Calculated properties

With PBEsol + Landauer transport, we obtain for the Zn-doped Σ13 (510)[001] symmetric tilt grain boundary of bcc Mo (substituting for Mo, 1.32 solute atoms per nm²) (remark: the same calculation in r2SCAN missed its lab check on pure metals' clean boundaries; may not be converged) a specific resistance added to the clean boundary's of 0.081 fΩ m², a specific resistance of 0.641 fΩ m², a mean electron reflection probability of 44.9 % and a Landauer conductance per area of 0.7006 ×10¹⁵ S/m².

With DLPNO-CCSD(T)/CBS//B3LYP-D4 plus ωB97M-V/SMD solvation, we obtain for the aqueous oxidation of the Si-B bond of SiH2(OH)-BH3⁻ (a cluster model of boron-doped silicon) by H2O2 with F⁻ (3 further explicit waters, etchant at 1 mol/L, its parts already together, one-step oxidation) (remark: this method missed its lab check; continuum solvation is poor at so high a charge) a Gibbs energy of the reactant complex relative to the separated reactants (25 °C) of 26.1 kJ/mol, a Gibbs energy of the transition state relative to the separated reactants (Si-O forms, B-O forms, Si-B breaks, O-O breaks and H transfer, 25 °C) of 133.8 kJ/mol and a Gibbs energy of the product complex relative to the separated reactants (25 °C) of -472.3 kJ/mol.

Calculations on NH<sub>2</sub>* → NH* + H* on Si-terminated tetragonal WSi<sub>2</sub>(112) with 14.5 preadsorbed Si atoms/nm² (1.24 nm² cell) with rev-vdW-DF2 (remark: not checked against measurements; the surface itself rearranges; an adsorbed state may be short-lived; the search may have missed a lower arrangement of the layer) yield a reaction energy (each species adsorbed separately) of -0.61 eV.

With BEEF-vdW on rev-vdW-DF2 geometries, we obtain for an ordered monolayer of the alcohol C18H38O (R-OH → RO* + H*, R = octadecyl, H* on a surface anion) on unpassivated (110) face of rutile-structured TiO<sub>2</sub> (5.23 molecules per nm², 2 per cell) (remark: this kind of calculation missed its lab check; sensitive to the slab's thickness; such changes were mostly too negative; not every molecule is bonded to the surface; protons moved, so the layer isn't quite the equation's product) a change in work function on coating (the step in the vacuum level, with no band bending) of -1.57 eV.

Calculations on C diffusion along the Σ5(210)[001] STGB in fcc Ir with r2SCAN (remark: this method missed its lab check) yield a migration barrier of the interstitial C (along [001]) of 0.81 eV and a migration barrier of the interstitial C (along [1-20]) of 1.39 eV.

Calculations on substitutional Ta at the Co site 1.9 Å below the Co/Si-terminated CoSi<sub>2</sub>(110) surface (Ta relaxes off the site) with BEEF-vdW on rescaled rev-vdW-DF2 geometries (remark: the same calculation in rev-vdW-DF2 missed its lab check on pure metals; metastable, as the impurity lies lower away from the site; reference state: metastable, as the impurity lies lower away from the site) yield a segregation energy (from the like site 3.8 Å deep, negative if this site is favored) of -0.48 eV.

Calculations on the point defect P<sub>Al</sub> in aluminum nitride (AlN) (net spin 1 μB at charge +1 and 0 μB at charge 0, in a metastable form at charge +1) with HSE06 (remark: one charge is never the lowest (negative U); such barriers missed their lab check, and real ones can be far lower) yield a classical capture barrier from the configuration-coordinate curves (electron capture at charge +1) of 0.09 eV, a Marcus capture barrier (electron capture at charge +1) of 0.11 eV, a classical capture barrier from the configuration-coordinate curves (hole capture at charge 0) of 1.35 eV and a Marcus capture barrier (hole capture at charge 0) of 0.39 eV.

With PBEsol, we obtain for the point defect Pt<sub>Ga</sub> in gallium(III) nitride (GaN) (charge -1, 2 unpaired electrons) (remark: its small supercell probably lowers the symmetry) an on-site force constant of Pt (softest direction) of 6.8 eV/Å², an on-site force constant of Pt (intermediate direction) of 7.0 eV/Å² and an on-site force constant of Pt (stiffest direction) of 14.5 eV/Å².

With r²SCAN+rVV10, we obtain for beryllium and hafnium co-doped zinc blende AlN, 8.33 at.% Be and 8.33 at.% Hf on the cation sublattice (stress-free, one quasi-random Al40Be4Hf4N48 cell) a volume per cation site of 21.10 Å³.

With HSE06, we obtain for the point defect Re<sub>Al</sub> in α-aluminum oxide (charge +1, spin 3/2, about C3 symmetry, nucleus: Al with 6 O at 1.85 to 1.97 Å, 3.3 Å from the atom with the most spin, mean of 3 alike) (remark: the isotropic part lacks core polarization) an isotropic ²⁷Al hyperfine coupling a of 5.52 MHz and an axial ²⁷Al hyperfine coupling b (A∥ = a + 2b) of 0.78 MHz.

Calculations on the surface reaction Ru(cyclo[CH<sub>2</sub>CHCHCHCHCH])(C<sub>6</sub>H<sub>6</sub>)(ads) → Ru(C<sub>6</sub>H<sub>6</sub>)(ads) + cyclo[CH<sub>2</sub>CHCHCHCHCH](ads) on RuAl(110) with Al/Ru termination with harmonic transition-state theory on optB88-vdW//rev-vdW-DF2 (remark: the same calculation in rev-vdW-DF2 missed its lab check on barriers; an adsorbate's ring lies on the surface, and has nearly left its metal) yield a log10 of the forward rate constant in s⁻¹ (200 °C) of 8.7, a log10 of the forward rate constant in s⁻¹ (300 °C) of 9.5 and a log10 of the forward rate constant in s⁻¹ (400 °C) of 10.0.

With r2SCAN, we obtain for a Zn atom (neighbours O at 1.94, 1.98 and 2.03 Å; H at 1.68 Å; nearest metal Zn at 2.90 Å; 1.68 Å from the defect) at an O vacancy holding two H (charge 0; as two H on metals; the missing O was bonded to 4 Zn; nearest metals Zn at 2.0 Å, Zn at 2.1 Å, Zn at 2.4 Å, Zn at 2.8 Å and Zn at 2.9 Å) in amorphous Ga-Zn-O with Ga:Zn = 1:5 (remark: such values missed their lab check; a learned potential made the glass; includes a lasting rearrangement of the glass) a quadrupole coupling C_Q of ⁶⁷Zn of -16.3 MHz and a field-gradient asymmetry η of 0.35.

With HSE06, we obtain for interstitial-type O defect near the boundary of non-crystalline SiO<sub>2</sub> on non-crystalline InGaZnO<sub>4</sub> (5.1 Å into the amorphous InGaZnO4 from interface 1, bonded to 1 O at charge +2, bonded to 1 Ga + 1 In + 1 Zn at charge 0) (remark: one site in one model; the glass itself may hold the carrier; includes a wider rearrangement of the stack; the defect moves or rebonds away from this site; not converged with the cell's size; its depth differs with its charge; this method missed its lab check; includes rebonding) a mass-weighted displacement ΔQ between the charge states (+2/0) of 31.5 amu^½ Å.

With HSE06 on r²SCAN geometries, we obtain for GaP (F-43m) with Zn on 6.25% of the Ga sites (1.5×10²¹ cm⁻³) (periodic array of neutral dopants, at the undoped r2SCAN lattice, no spin-orbit coupling) (remark: not checked against measurements) a Fermi level below the valence band edge of 0.321 eV and a Fermi level below the conduction band edge of 2.538 eV.

Calculations on a Mo atom (in C4MoO4; bonded to 4 C, and to 2 Ti of the surface) of reacted Mo(CO)6 (split into C4MoO4 (on Ti), C (on Ti), O (on Ti) and CO (on Ti)) on adsorbate-free Ti(0001) (coverage 0.84 per nm²) with r²SCAN ΔSCF on r²SCAN+rVV10 geometries (remark: not checked against measurements; other products may be lower; less sure for a transition metal in a compound) yield a core-level Mo 3d5/2 binding-energy shift (relative to Mo bonded to 6 C in gaseous hexacarbonylmolybdenum, after adding the adsorbate-free surface's work function) of -2.46 eV, an initial-state part of the Mo 3d5/2 shift (relative to Mo bonded to 6 C in gaseous hexacarbonylmolybdenum, after adding the adsorbate-free surface's work function) of 0.33 eV and a final-state (screening) part of the Mo 3d5/2 shift (relative to Mo bonded to 6 C in gaseous hexacarbonylmolybdenum, after adding the adsorbate-free surface's work function) of -2.79 eV.

Calculations on a surface Al atom (bonded to 7 Al, and to 2 O of the adsorbate; 0.2 Å above the adsorbate-free surface's top heavy atom) beside reacted RuO4 (split into O3Ru (on Al) and O (on Al)) on bare Al(111) (coverage 0.91 per nm²) with r²SCAN on r²SCAN+rVV10 geometries (remark: other products may be lower) yield a Bader charge of Al (ground state) of 1.37 e and a Bader charge of Al (with the core hole, counting its charge) of 0.41 e.

Calculations on thermal atomic layer deposition of IrAl from IrF<sub>6</sub>, followed by AlI<sub>3</sub> and then H<sub>2</sub>, on the mixed Al/Ir-terminated IrAl(110) surface (doses: 10 Pa for 2 s then 100 Pa for 10 s then 100 Pa for 10 s, with 5 s purges) with a mean-field microkinetic model on rev-vdW-DF2 (worse than guessing on published processes) (remark: this model missed its lab check; saturation is unsure, as dense layers rebuild the surface; by-products leave only because the model's crowding weakens their binding; self-limited growth, off the film's composition, with solid AlF3 favoured; the amount may depend on the film's assumed reach) yield a net Al growth per cycle (300 °C) of 0.24 atoms/nm².

With r²SCAN+rVV10, we obtain for bare HfN(100) following fluorine adsorption, 4.9 × 10¹⁴ cm⁻² F added (0.81 nm² cell) (remark: r2SCAN+rVV10's magnetism here may be an artefact) a mean Bader charge (added F bonded to 1 Hf) of -0.72 e and a mean F-Hf bond length (added F bonded to 1 Hf) of 1.909 Å.

Calculations on the Se<sub>As</sub>-V<sub>Ga</sub> associate in gallium(III) arsenide (GaAs) (charge 0, spin 1, about Cs symmetry, nucleus: As with 4 Ga at 2.45 to 2.47 Å, 4.06 Å from the atom with the most spin, mean of 2 alike) with DD-PBE0 on HSE06 geometries (remark: the ground state is unsure) yield a quadrupole coupling eQVzz/h of ⁷⁵As of 9.76 MHz and a net spin on the atom (in its Voronoi cell) of 0.043 electrons.

Calculations on Ta migration by the vacancy mechanism in TiSi2 (Cmcm) (on Ti's site, paired with a vacancy of Ti, axes a < c < b) with PBEsol on r²SCAN geometries (remark: the same calculation in r2SCAN missed its lab check; an upper bound) yield an activation energy of diffusion at a fixed vacancy concentration of 5.53 eV.

With G0W0@ωB97X-D3(BJ)//ωB97X-D3(BJ), we obtain for gaseous Al(OiPr)3 (name: triisopropoxoaluminium) (remark: not checked against measurements) a binding energy of occupied level 14 (counted from the highest, with levels of like energy grouped) of 19.3 eV, a binding energy of occupied level 15 (counted from the highest, with levels of like energy grouped) of 19.7 eV, a binding energy of occupied level 16 (counted from the highest, with levels of like energy grouped) of 22.4 eV, a binding energy of occupied level 17 (counted from the highest, with levels of like energy grouped) of 24.4 eV and a binding energy of occupied level 18 (counted from the highest, with levels of like energy grouped) of 30.2 eV.

Calculations on gaseous BMe(NiPr2) (name: (diisopropylamido)(methyl)boron) with ωB97M-V//ωB97X-D3(BJ) (remark: not checked against measurements; the ion is at best metastable) yield an adiabatic electron affinity of -0.08 eV.

Calculations on Al(N(CH3)2)3 adsorbed on Al-terminated θ-CuAl2(001) precovered with 3.8 N(CH3)2 per nm² (1.83 nm² cell) with optB88-vdW//rev-vdW-DF2 (remark: the same calculation in rev-vdW-DF2 missed its lab check on clean surfaces; the surface itself rearranges; the layer rearranges into a higher form than its reference, and a lower one may exist) yield an adsorption energy (negative if bound) of -1.16 eV and a change in adsorption energy from the clean surface (positive if weaker) of 1.64 eV.

Calculations on N on O's site next to a vacancy of Sc in cubic Sc2O3 (Ia-3) (in its lowest form at each charge) with HSE06 (remark: not checked against measurements) yield a transition level above valence band (+2/+1) of 2.28 eV, a pressure coefficient of the transition level's height above the valence band (+2/+1) of -22 meV/GPa and a pressure coefficient of the transition level's depth below the conduction band (+2/+1) of 30 meV/GPa.

Calculations on heavily germanium-doped BP (F-43m, 1.3×10²¹ dopant atoms/cm³ on 3.12% of the phosphorus sites) (periodic array of neutral dopants, at the undoped r2SCAN lattice, no spin-orbit coupling) with TASK on r²SCAN geometries (remark: the same calculation in HSE06 missed its lab check) yield a computed change in the band gap (undoped host with as many holes in jellium) of 0.020 eV, an optical effective mass (undoped host with as many holes in jellium) of 0.374 m_e and a unscreened plasma energy (undoped host with as many holes in jellium) of 2.22 eV.

Calculations on an isolated Ta adatom on Rh(111) under 1.5% biaxial tensile strain with transition-state theory on RPBE with PBEsol's prefactor (remark: not checked against measurements) yield a rate per path of hopping in the easiest direction (25 °C) of 720000 s⁻¹, a rate per path of hopping in the easiest direction (100 °C) of 1.5e+07 s⁻¹, a rate per path of hopping in the easiest direction (250 °C) of 4.5e+08 s⁻¹ and a rate per path of hopping in the easiest direction (400 °C) of 3e+09 s⁻¹.

Calculations on interstitial Pt (Pt<sub>i</sub>) diffusion in dimolybdenum carbide (Mo<sub>2</sub>C) (Pbcn) (axes a < c < b) with RPBE on r²SCAN geometries (remark: not checked against measurements; a lower, disordered structure isn't counted) yield a migration barrier (along [001]) of 0.90 eV, a migration barrier (in all three dimensions) of 1.74 eV and a solution energy at the highest saddle (against bulk Pt) of 6.31 eV.

With CCSD(T)//ωB97X-D3(BJ), we obtain for Sn(CH<sub>3</sub>)<sub>4</sub> + SiHCl → Sn(SiHClCH<sub>3</sub>)(CH<sub>3</sub>)<sub>3</sub> (insertion, gas phase) (remark: the same calculation in ωB97M-V missed its lab check on activation energies; its basis overbinds saddles with such heavy atoms, so the barrier is probably too low) an activation enthalpy at 298 K (from separated reactants, singlet path) of 18.0 kJ/mol.

With G0W0@ωB97X-D3(BJ)//ωB97X-D3(BJ), we obtain for gaseous SnH2F (name: fluorodihydridotin) (remark: not checked against measurements) a binding energy of occupied level 7 (counted from the highest, with levels of like energy grouped) of 17.0 eV, a binding energy of occupied level 8 (counted from the highest, with levels of like energy grouped) of 17.6 eV and a binding energy of occupied level 9 (counted from the highest, with levels of like energy grouped) of 34.8 eV.

Calculations on an O atom (bonded to N and Si of the surface) of reacted atomic O (turned into H2NO (with NH2 from the slab, on Si)) on α-cristobalite SiO<sub>2</sub>(101) with a surface NH<sub>2</sub> density of 4.9 nm⁻² (coverage 0.61 per nm²) with r²SCAN ΔSCF on r²SCAN+rVV10 geometries (remark: its lab check passed, but had no case like this; one of several forms of this termination; the surface is metastable, as it has a lower form; other products may be lower) yield a core-level O 1s binding energy (from the vacuum level of the adsorbate-free surface, calibrated to one measured line) of 537.13 eV, a core-level O 1s binding-energy shift (relative to the substrate's own line) of 0.78 eV, an initial-state part of the O 1s shift (relative to the substrate's own line) of 0.70 eV and a final-state (screening) part of the O 1s shift (relative to the substrate's own line) of 0.08 eV.

With rev-vdW-DF2, we obtain for the reaction HI* → H* + I* on Ru(0001) precovered with 1.3 cod per nm² (1.59 nm² cell, cod: 1,5-cyclooctadiene) (remark: this method missed its lab check on clean surfaces' barriers; the clean surface's value is doubtful; the saddle is mainly another motion than the bond's breaking; the clean surface's cell may differ in width) an energy of the transition state less that on the clean surface, both relative to the gas of 0.21 eV.

With r²SCAN molecular dynamics, we obtain for the recoil ejection of GeH2SiF3 from the surface of (100)-oriented Si<sub>0.5</sub>Ge<sub>0.5</sub> (2×1 reconstruction, starting termination of one H per dimer atom, subsequent HF uptake of 4.9 nm⁻²) (kick along the outward normal to the group GeH2SiF3 as a whole, which has 1 Ge-Si bond to the surface and whose Ge lies 1.66 Å below the highest atom, 1.22 nm² cell at 0 K) (remark: not checked against measurements; may be off, as the trajectory didn't conserve energy well; a weaker kick sends it skimming sideways, and might free it in the end; the threshold for a recoil of one of its atoms alone could be quite different) a threshold recoil energy of 4.44 eV and a ratio of the threshold recoil energy to the frozen-atom removal energy of 1.58.